Relaxed structures from a DFT study of Ta(NMe2)5 adsorbed on bare β-Si3N4(0001)

They can include metastable forms and reference structures, such as a clean host or a free molecule. Learned potentials proposed many of the starting structures, and made any amorphous part.

A slab (C10H48N65Si45Ta), relaxed in r2SCAN+rVV10 with the first 60 atoms held:
169
Lattice="13.1581 0 0 -6.5791 11.3953 0 0 0 31" pbc="T T F"
H 10.907 0.976 5
H 6.859 1.361 5
H 1.971 1.461 5
H 4.328 4.775 5
H 0.28 5.159 5
H 8.55 5.26 5
H -2.251 8.573 5
H 6.859 8.957 5
H 1.971 9.058 5
H 4.546 1.866 5.36
H -0.657 2.727 5.36
H 9.268 3.005 5.359
H -2.033 5.664 5.36
H 5.922 6.525 5.36
H 2.689 6.803 5.359
H 4.546 9.463 5.36
H -0.657 10.323 5.36
H -3.89 10.602 5.359
N 8.772 0 6.197
Si 10.487 0.212 6.197
Si 7.731 1.379 6.197
Si 1.52 2.207 6.197
N -0.203 2.392 6.197
N 4.609 2.426 6.197
N 8.752 2.779 6.197
N 2.193 3.798 6.197
Si 3.908 4.011 6.197
Si 1.152 5.177 6.197
Si 8.099 6.006 6.197
N -1.97 6.225 6.197
N 6.376 6.191 6.197
N 2.173 6.577 6.197
N -4.386 7.597 6.197
Si -2.672 7.809 6.197
Si 7.731 8.975 6.197
Si 1.52 9.804 6.197
N -0.203 9.989 6.197
N 4.609 10.023 6.197
N -4.406 10.375 6.197
N 4.386 0 7.649
N 10.985 1.02 7.649
N 1.97 1.372 7.649
N 6.782 1.406 7.649
Si 5.059 1.591 7.649
Si -1.152 2.42 7.649
Si 9.251 3.586 7.649
N -2.193 3.799 7.649
N 4.406 4.818 7.649
N 0.203 5.205 7.649
N 8.549 5.171 7.649
Si -1.52 5.389 7.649
Si 5.427 6.218 7.649
Si 2.672 7.384 7.649
N 4.386 7.597 7.649
N -2.173 8.617 7.649
N 1.97 8.969 7.649
N 6.782 9.003 7.649
Si 5.059 9.188 7.649
Si -1.152 10.017 7.649
Si -3.908 11.183 7.649
Si 8.078 6.02 9.048
Si 10.509 0.2 9.071
Si 7.75 1.398 9.062
Si 1.494 2.187 9.13
N -0.224 2.358 9.108
N 4.635 2.405 9.107
N 8.74 2.807 9.103
N 2.198 3.784 9.118
Si 3.913 3.984 9.055
Si 1.171 5.19 9.065
N -1.925 6.231 9.109
N 6.356 6.175 9.096
N 2.158 6.616 9.108
N 8.764 7.606 9.103
Si -2.666 7.792 9.08
Si 7.725 9 9.127
Si 1.488 9.809 9.065
N -0.238 9.985 9.116
N 4.653 10.026 9.095
N 2.199 11.394 9.123
N -4.437 10.425 9.171
N 10.893 1.092 10.521
N 6.798 1.303 10.519
N 4.312 4.876 10.49
N 0.24 5.128 10.524
N 8.62 5.215 10.485
N -2.259 8.652 10.543
N 2.015 9.036 10.531
N 2 1.43 10.639
Si 5.07 1.591 10.623
Si -1.14 2.456 10.63
Si 9.268 3.606 10.607
N -2.189 3.821 10.574
Si -1.489 5.395 10.632
Si 5.419 6.219 10.6
Si 2.666 7.406 10.63
N 4.384 7.604 10.599
N 6.795 8.937 10.608
Si 5.063 9.19 10.599
Si -1.179 10.011 10.633
Si -3.988 11.202 10.716
N -2.246 11.392 10.727
Si 3.867 3.822 11.724
Si 7.963 6.151 11.707
Si 10.411 0.06 11.757
Si 7.917 1.494 11.773
Si 1.39 5.256 11.756
Si -2.646 7.606 11.832
Si 1.346 9.974 11.765
N 4.556 10.053 11.935
N -0.238 2.411 12.019
N 4.783 2.532 11.969
N 8.755 2.835 12.022
N 6.38 6.144 11.982
N -1.875 6.209 12.041
N 2.165 6.636 12.039
N -0.231 9.986 12.031
Si 1.374 2.231 12.059
N -4.341 7.574 12.102
Si 7.701 8.937 12.089
N 2.224 3.823 12.208
N -4.697 10.48 12.22
N 8.741 0.037 12.255
H -2.423 10.325 13.111
H 3.827 0.94 13.276
H 5.259 7.61 13.303
H -2.289 8.555 13.375
H 12.149 1.261 13.492
N 1.826 1.535 13.738
H 4.938 9.292 13.713
N 6.997 8.709 13.782
C -2.415 9.594 13.905
C 3.285 1.481 14.04
C 5.534 8.434 13.96
H 10.779 0.243 14.098
H 3.698 2.486 14.07
H 7.076 6.653 14.272
Ta -5.191 10.807 14.333
C 11.737 0.731 14.361
H 8.642 7.464 14.393
H -1.45 9.635 14.423
H 1.66 3.525 14.456
H 0.181 2.575 14.63
C 7.586 7.574 14.557
C 1.262 2.541 14.699
N -3.529 9.629 14.767
N 6.064 11.14 14.912
H 3.438 1.042 15.019
H 5.377 8.118 14.989
H 11.465 1.487 15.114
H -3.117 7.748 15.647
H 7.392 7.756 15.616
H 1.577 2.28 15.701
H 4.489 9.955 15.664
C -3.266 8.795 15.933
C 5.393 10.459 16.011
N -4.793 11.39 16.297
H -2.348 9.106 16.442
H -2.688 11.07 16.35
H 6.045 9.722 16.483
H -4.087 8.845 16.646
H -0.008 1.048 16.734
H 5.079 11.175 16.778
C 3.088 0.059 16.965
C 0.878 0.672 17.228
H 3.33 1.099 17.221
H 1.379 1.523 17.704
H -3.505 10.895 17.91
H -6.003 11.392 18.039

A slab (C10H48N65Si45Ta), relaxed in r2SCAN+rVV10 with the first 60 atoms held:
169
Lattice="13.1581 0 0 -6.5791 11.3953 0 0 0 31" pbc="T T F"
H 10.907 0.976 5
H 6.859 1.361 5
H 1.971 1.461 5
H 4.328 4.775 5
H 0.28 5.159 5
H 8.55 5.26 5
H -2.251 8.573 5
H 6.859 8.957 5
H 1.971 9.058 5
H 4.546 1.866 5.36
H -0.657 2.727 5.36
H 9.268 3.005 5.359
H -2.033 5.664 5.36
H 5.922 6.525 5.36
H 2.689 6.803 5.359
H 4.546 9.463 5.36
H -0.657 10.323 5.36
H -3.89 10.602 5.359
N 8.772 0 6.197
Si 10.487 0.212 6.197
Si 7.731 1.379 6.197
Si 1.52 2.207 6.197
N -0.203 2.392 6.197
N 4.609 2.426 6.197
N 8.752 2.779 6.197
N 2.193 3.798 6.197
Si 3.908 4.011 6.197
Si 1.152 5.177 6.197
Si 8.099 6.006 6.197
N -1.97 6.225 6.197
N 6.376 6.191 6.197
N 2.173 6.577 6.197
N -4.386 7.597 6.197
Si -2.672 7.809 6.197
Si 7.731 8.975 6.197
Si 1.52 9.804 6.197
N -0.203 9.989 6.197
N 4.609 10.023 6.197
N -4.406 10.375 6.197
N 4.386 0 7.649
N 10.985 1.02 7.649
N 1.97 1.372 7.649
N 6.782 1.406 7.649
Si 5.059 1.591 7.649
Si -1.152 2.42 7.649
Si 9.251 3.586 7.649
N -2.193 3.799 7.649
N 4.406 4.818 7.649
N 0.203 5.205 7.649
N 8.549 5.171 7.649
Si -1.52 5.389 7.649
Si 5.427 6.218 7.649
Si 2.672 7.384 7.649
N 4.386 7.597 7.649
N -2.173 8.617 7.649
N 1.97 8.969 7.649
N 6.782 9.003 7.649
Si 5.059 9.188 7.649
Si -1.152 10.017 7.649
Si -3.908 11.183 7.649
Si 10.504 0.188 9.062
Si 7.745 1.404 9.062
Si 1.494 2.203 9.072
N -0.229 2.364 9.113
N 4.644 2.419 9.112
N 8.745 2.81 9.102
N 2.194 3.795 9.118
Si 3.921 3.991 9.07
Si 1.169 5.198 9.067
Si 8.071 5.994 9.12
N -1.925 6.225 9.105
N 6.346 6.151 9.116
N 2.159 6.615 9.114
N 8.764 7.588 9.149
Si -2.675 7.789 9.073
Si 7.728 8.992 9.131
Si 1.488 9.801 9.067
N -0.23 9.967 9.107
N 4.643 10.016 9.1
N -4.435 10.413 9.108
N 2.193 11.393 9.136
N 10.89 1.077 10.511
N 6.783 1.318 10.514
N 2.024 1.432 10.544
N 4.313 4.839 10.54
N 0.242 5.115 10.539
N -2.279 8.663 10.517
N 2.009 9.018 10.534
N 4.362 0.001 10.609
Si 5.052 1.576 10.627
Si -1.164 2.432 10.63
Si 9.265 3.609 10.601
N -2.179 3.824 10.619
N 8.605 5.21 10.586
Si -1.493 5.42 10.63
Si 5.439 6.21 10.646
Si 2.675 7.397 10.635
N 4.383 7.591 10.615
N 6.792 8.922 10.604
Si 5.077 9.173 10.604
Si -1.187 10.016 10.603
Si -3.943 11.161 10.643
Si 10.393 0.041 11.74
Si 7.91 1.43 11.753
Si 1.331 2.346 11.782
Si 3.876 3.776 11.776
Si 1.38 5.26 11.78
Si -2.714 7.667 11.82
Si 1.332 9.941 11.77
N 4.551 10.047 11.941
N 8.788 2.742 11.973
Si 7.989 5.949 12.029
N 6.363 6.085 12.023
N -1.84 6.322 11.99
N -0.247 10 12.013
N -4.469 10.39 12.013
N -0.251 2.37 12.051
N 4.662 2.404 12.05
N 2.177 6.623 12.055
Si 7.725 9.059 12.08
N 2.195 3.791 12.259
N 2.156 11.391 12.267
N 8.78 7.565 12.366
H -2.888 9.59 12.779
H 9.883 3.833 13.346
H -1.647 8.294 13.51
H 4.827 9.008 13.502
H 5.485 7.376 13.574
N 8.445 5.341 13.726
H -2.567 5.396 13.741
N 6.934 8.921 13.739
C -2.365 9.125 13.666
H 7.653 3.41 13.929
H -1.694 9.938 13.949
H 6.442 4.694 13.963
C 9.787 4.71 13.981
C 5.569 8.38 13.982
H 6.169 10.873 14.06
C 7.435 4.411 14.298
H -5.236 10.728 14.258
C 6.973 10.232 14.434
Ta 8.483 7.362 14.716
N -3.376 8.839 14.662
H 9.82 4.405 15.024
H 5.404 8.395 15.054
H 5.621 6.075 15.224
H 7.507 4.415 15.387
H -1.628 7.458 15.419
H 6.813 10.067 15.505
H -3.139 10.736 15.507
C -3.245 9.696 15.829
H -1.5 5.772 15.907
N -3.426 6.598 16.133
C -1.977 6.732 16.147
C 5.894 6.445 16.206
N 7.13 7.216 16.187
H -2.373 9.426 16.438
H -4.134 9.649 16.458
H 5.055 7.044 16.58
H 6.011 5.585 16.882
H 9.924 4.714 17.071
H -1.62 7.029 17.143
H 8.318 5.442 17.197
C 9.382 5.662 17.19
C 7.298 7.844 17.49
H 8.315 8.202 17.634
H 6.601 8.684 17.611
H -3.492 6.061 18.174
H 7.082 7.127 18.292

A slab (C10H48N65Si45Ta), relaxed in r2SCAN+rVV10 with the first 60 atoms held:
169
Lattice="13.1581 0 0 -6.5791 11.3953 0 0 0 31" pbc="T T F"
H 10.907 0.976 5
H 6.859 1.361 5
H 1.971 1.461 5
H 4.328 4.775 5
H 0.28 5.159 5
H 8.55 5.26 5
H -2.251 8.573 5
H 6.859 8.957 5
H 1.971 9.058 5
H 4.546 1.866 5.36
H -0.657 2.727 5.36
H 9.268 3.005 5.359
H -2.033 5.664 5.36
H 5.922 6.525 5.36
H 2.689 6.803 5.359
H 4.546 9.463 5.36
H -0.657 10.323 5.36
H -3.89 10.602 5.359
N 8.772 0 6.197
Si 10.487 0.212 6.197
Si 7.731 1.379 6.197
Si 1.52 2.207 6.197
N -0.203 2.392 6.197
N 4.609 2.426 6.197
N 8.752 2.779 6.197
N 2.193 3.798 6.197
Si 3.908 4.011 6.197
Si 1.152 5.177 6.197
Si 8.099 6.006 6.197
N -1.97 6.225 6.197
N 6.376 6.191 6.197
N 2.173 6.577 6.197
N -4.386 7.597 6.197
Si -2.672 7.809 6.197
Si 7.731 8.975 6.197
Si 1.52 9.804 6.197
N -0.203 9.989 6.197
N 4.609 10.023 6.197
N -4.406 10.375 6.197
N 4.386 0 7.649
N 10.985 1.02 7.649
N 1.97 1.372 7.649
N 6.782 1.406 7.649
Si 5.059 1.591 7.649
Si -1.152 2.42 7.649
Si 9.251 3.586 7.649
N -2.193 3.799 7.649
N 4.406 4.818 7.649
N 0.203 5.205 7.649
N 8.549 5.171 7.649
Si -1.52 5.389 7.649
Si 5.427 6.218 7.649
Si 2.672 7.384 7.649
N 4.386 7.597 7.649
N -2.173 8.617 7.649
N 1.97 8.969 7.649
N 6.782 9.003 7.649
Si 5.059 9.188 7.649
Si -1.152 10.017 7.649
Si -3.908 11.183 7.649
Si -2.67 7.786 9.047
Si 10.487 0.18 9.065
Si 7.729 1.402 9.104
Si 1.487 2.221 9.062
N -0.239 2.365 9.115
N 4.626 2.429 9.096
N 8.728 2.814 9.109
N 2.198 3.811 9.123
Si 3.926 4.011 9.124
Si 1.168 5.202 9.057
Si 8.086 5.999 9.109
N -1.944 6.219 9.095
N 2.184 6.608 9.11
N -4.386 7.6 9.088
Si 7.744 8.988 9.061
Si 1.498 9.807 9.065
N -0.225 9.963 9.104
N 4.643 9.997 9.122
N -4.436 10.419 9.111
N 2.184 11.393 9.105
N 6.354 6.131 9.163
N 10.876 1.034 10.529
N 6.767 1.322 10.536
N 1.994 1.443 10.532
Si 5.061 1.556 10.536
N 0.183 5.085 10.481
N -2.262 8.67 10.485
N 6.811 8.9 10.536
N 2.061 9.034 10.525
Si -1.204 2.4 10.632
Si 9.191 3.591 10.633
N 10.925 3.787 10.638
N 4.37 4.784 10.642
N 8.672 5.259 10.553
Si -1.537 5.372 10.597
Si 2.688 7.398 10.63
Si -1.159 10.013 10.612
Si -3.939 11.217 10.626
N -2.216 11.391 10.611
Si 5.493 6.129 10.741
N 4.435 7.539 10.717
Si 5.083 9.16 10.653
Si 1.273 2.379 11.743
Si 1.296 5.242 11.728
Si -2.696 7.624 11.718
Si -5.173 9.073 11.733
Si 1.357 9.979 11.755
Si 3.833 11.357 11.754
N 4.51 2.41 11.931
Si 7.674 1.496 12.029
N 8.482 2.93 12.005
Si 8.157 5.963 12.034
N -1.86 6.283 11.978
N 2.046 6.63 11.967
N -0.229 9.931 12.009
N 4.662 10.01 12.042
N -4.431 10.46 12.048
N -0.298 2.344 12.051
Si 3.883 3.97 12.076
N -4.362 7.635 12.13
N 8.768 0.019 12.198
N 2.107 3.804 12.206
N 6.485 5.851 12.189
H 4.332 1.759 12.684
H -2.371 4.823 13.313
H 5.751 0.678 13.367
H 4.337 6.699 13.427
C 6.641 1.286 13.577
H 9.719 3.427 13.552
N 4.314 4.586 13.711
N 8.77 5.348 13.662
C 9.948 4.43 13.877
H 2.777 6.045 13.891
C 3.846 5.952 14.043
H 7.238 0.609 14.211
Ta 6.823 4.402 14.264
H -3.035 6.838 14.3
H 6.345 7.423 14.253
N 6.296 2.463 14.376
H 3.688 2.67 14.448
H 8.437 7.333 14.447
C 9.116 6.502 14.554
C 3.581 3.725 14.678
H 2.518 3.975 14.682
H 10.18 4.457 14.939
H 8.504 1.913 15.046
H 4.053 6.126 15.09
C 6.189 7.213 15.311
H 4.868 1.353 15.464
C 5.775 1.944 15.64
N 6.212 5.773 15.577
H 9.125 6.16 15.581
H 5.225 7.648 15.592
H 3.974 3.9 15.678
C 8.674 2.52 15.928
N 7.971 3.799 15.868
H 6.96 7.715 15.909
H 9.755 2.683 16.005
H 6.5 1.267 16.103
H 5.538 2.727 16.356
H 8.383 1.952 16.822
C 5.681 5.541 16.91
H 4.607 5.77 16.947
C 8.434 4.539 17.031
H 9.532 4.593 17.058
H 8.047 5.55 17.066
H 5.827 4.51 17.224
H 6.164 6.193 17.648
H 8.132 4.021 17.954
